First-principles data

We ran r2SCAN on ScTiGe4 in Amm2 and found that its reflectivity (450 nm) is 55 %, its reflectivity (550 nm) is 56 %, its reflectivity (633 nm) is 55 % and its reflectivity (650 nm) is 56 %. When Y2Cu4GaGe3 in P-4m2 is calculated with r2SCAN, the reflectivity (450 nm) is 49 %, the reflectivity (550 nm) is 51 %, the reflectivity (633 nm) is 50 % and the reflectivity (650 nm) is 50 %. When orthorhombic PtCuZn in Imm2, orthorhombic is calculated with r2SCAN, the reflectivity (450 nm) is 54 %, the reflectivity (550 nm) is 59 %, the reflectivity (633 nm) is 63 % and the reflectivity (650 nm) is 63 %. We ran r2SCAN on W5Mo4Cr in P4/mmm and found that its reflectivity (450 nm) is 57 %, its reflectivity (550 nm) is 54 %, its reflectivity (633 nm) is 54 % and its reflectivity (650 nm) is 55 %. When Sr3Al4 in Immm is calculated with r2SCAN, the reflectivity (450 nm) is 44 %, the reflectivity (550 nm) is 43 %, the reflectivity (633 nm) is 52 % and the reflectivity (650 nm) is 54 %. We ran r2SCAN on monoclinic MgSc2Ta3N6 in C2/m, monoclinic and found that its reflectivity (450 nm) is 48 %, its reflectivity (550 nm) is 61 %, its reflectivity (633 nm) is 62 % and its reflectivity (650 nm) is 63 %. We ran r2SCAN on tetragonal La2Au4Ge3Bi in P-4m2, tetragonal and found that its reflectivity (450 nm) is 55 %, its reflectivity (550 nm) is 55 %, its reflectivity (633 nm) is 57 % and its reflectivity (650 nm) is 57 %. When rhombohedral Sc2Pd2Sn in R-3m, rhombohedral is calculated with r2SCAN, the reflectivity (450 nm) is 48 %, the reflectivity (550 nm) is 47 %, the reflectivity (633 nm) is 54 % and the reflectivity (650 nm) is 53 %. We ran r2SCAN on orthorhombic TaNbMo2B4 in Amm2, orthorhombic and found that its reflectivity (450 nm) is 47 %, its reflectivity (550 nm) is 51 %, its reflectivity (633 nm) is 54 % and its reflectivity (650 nm) is 55 %. We ran r2SCAN on orthorhombic TiBiSb in Ima2, orthorhombic and found that its reflectivity (450 nm) is 59 %, its reflectivity (550 nm) is 57 %, its reflectivity (633 nm) is 57 % and its reflectivity (650 nm) is 58 %. We ran r2SCAN on tetragonal VMnRh2 in P4/mmm, tetragonal and found that its reflectivity (450 nm) is 66 %, its reflectivity (550 nm) is 62 %, its reflectivity (633 nm) is 60 % and its reflectivity (650 nm) is 61 %. When tetragonal HfNiAl2 in P4/mmm, tetragonal is calculated with r2SCAN, the reflectivity (450 nm) is 47 %, the reflectivity (550 nm) is 53 %, the reflectivity (633 nm) is 53 % and the reflectivity (650 nm) is 53 %. When hexagonal CaTa6Sn6 in P6/mmm, hexagonal is calculated with r2SCAN, the reflectivity (450 nm) is 45 %, the reflectivity (550 nm) is 47 %, the reflectivity (633 nm) is 51 % and the reflectivity (650 nm) is 52 %. When orthorhombic Y2Ag3Si in Fmmm, orthorhombic is calculated with r2SCAN, the reflectivity (450 nm) is 37 %, the reflectivity (550 nm) is 54 %, the reflectivity (633 nm) is 60 % and the reflectivity (650 nm) is 62 %. When trigonal Ba3Cu2 in P-3m1, trigonal is calculated with r2SCAN, the reflectivity (450 nm) is 41 %, the reflectivity (550 nm) is 24 %, the reflectivity (633 nm) is 46 % and the reflectivity (650 nm) is 49 %. When tetragonal Sc2TaRu3 in P4/mmm, tetragonal is calculated with r2SCAN, the reflectivity (450 nm) is 50 %, the reflectivity (550 nm) is 49 %, the reflectivity (633 nm) is 55 % and the reflectivity (650 nm) is 55 %. We ran r2SCAN on tetragonal TiNb2Ge2 in P4/mbm, tetragonal and found that its reflectivity (450 nm) is 48 %, its reflectivity (550 nm) is 49 %, its reflectivity (633 nm) is 54 % and its reflectivity (650 nm) is 55 %. When Sc3IrC4 in C2/m is calculated with r2SCAN, the reflectivity (450 nm) is 41 %, the reflectivity (550 nm) is 42 %, the reflectivity (633 nm) is 40 % and the reflectivity (650 nm) is 40 %. We ran r2SCAN on orthorhombic ZrTaMo in Imma, orthorhombic and found that its reflectivity (450 nm) is 61 %, its reflectivity (550 nm) is 62 %, its reflectivity (633 nm) is 61 % and its reflectivity (650 nm) is 61 %. When orthorhombic La4Ge2N in Cmce, orthorhombic is calculated with r2SCAN, the reflectivity (450 nm) is 42 %, the reflectivity (550 nm) is 43 %, the reflectivity (633 nm) is 40 % and the reflectivity (650 nm) is 39 %. When rhombohedral Cu6AuZn12 in R-3, rhombohedral is calculated with r2SCAN, the reflectivity (450 nm) is 70 %, the reflectivity (550 nm) is 71 %, the reflectivity (633 nm) is 72 % and the reflectivity (650 nm) is 72 %. We ran r2SCAN on rhombohedral Pd6PtGe2 in R-3m, rhombohedral and found that its reflectivity (450 nm) is 56 %, its reflectivity (550 nm) is 59 %, its reflectivity (633 nm) is 63 % and its reflectivity (650 nm) is 63 %. We ran r2SCAN on cubic MgHf3N4 in Pm-3m, cubic and found that its reflectivity (450 nm) is 16 %, its reflectivity (550 nm) is 50 %, its reflectivity (633 nm) is 52 % and its reflectivity (650 nm) is 60 %. We ran r2SCAN on trigonal ZrAl4C4 in P-3m1, trigonal and found that its reflectivity (450 nm) is 21 %, its reflectivity (550 nm) is 23 %, its reflectivity (633 nm) is 36 % and its reflectivity (650 nm) is 37 %. When tetragonal Ti3MoIr2 in P4/mmm, tetragonal is calculated with r2SCAN, the reflectivity (450 nm) is 53 %, the reflectivity (550 nm) is 56 %, the reflectivity (633 nm) is 63 % and the reflectivity (650 nm) is 64 %. When La4SiTeSe2 in P2/m is calculated with r²SCAN+rVV10, the reflectivity (450 nm) is 27 %, the reflectivity (550 nm) is 25 %, the reflectivity (633 nm) is 27 % and the reflectivity (650 nm) is 28 %. When Ba3AgZn2 in P4/mmm is calculated with r2SCAN, the reflectivity (450 nm) is 57 %, the reflectivity (550 nm) is 49 %, the reflectivity (633 nm) is 42 % and the reflectivity (650 nm) is 43 %. When tetragonal PrPt2B2C in I4/mmm, tetragonal is calculated with r2SCAN, the reflectivity (450 nm) is 39 %, the reflectivity (550 nm) is 41 %, the reflectivity (633 nm) is 41 % and the reflectivity (650 nm) is 42 %. When V6Mo5Pd in Immm is calculated with r2SCAN, the reflectivity (450 nm) is 58 %, the reflectivity (550 nm) is 61 %, the reflectivity (633 nm) is 65 % and the reflectivity (650 nm) is 65 %. We ran r2SCAN on tetragonal Zr2AuGa in P4/mmm, tetragonal and found that its reflectivity (450 nm) is 46 %, its reflectivity (550 nm) is 54 %, its reflectivity (633 nm) is 55 % and its reflectivity (650 nm) is 54 %. When SrPd2In5 in Immm is calculated with r2SCAN, the reflectivity (450 nm) is 60 %, the reflectivity (550 nm) is 68 %, the reflectivity (633 nm) is 69 % and the reflectivity (650 nm) is 69 %. We ran r2SCAN on monoclinic Y2Ir2Ge in C2/c, monoclinic and found that its reflectivity (450 nm) is 42 %, its reflectivity (550 nm) is 44 %, its reflectivity (633 nm) is 47 % and its reflectivity (650 nm) is 48 %.